Simulation summary

| crystal | space group | functional | mean linear expansion coefficient α at 1000 K [ppm/°C] | mean linear expansion coefficient α at 1300 K [ppm/°C] |
|---|---|---|---|---|
| Fe5SiB2 | I4/mcm, #140 | r²SCAN | 9.2 | 9.1 |